First-principles data

DFT-r2SCAN gives orthorhombic Sr$_{3}$Pd$_{3}$Zn$_{2}$ (Cmcm) an average QTAIM charge of Sr of 1.30 e, an average QTAIM charge of Pd of -1.23 e and an average QTAIM charge of Zn of -0.11 e.